DFT results

HSE06 gives the (10-10) facet of Y2Pd6Sb3 (yttrium palladium antimonide) in P-62m, No. 189 (film thickness 6.6 Å) a N(E) within ~0.2 eV of E_F of 0.398 states/eV per atom.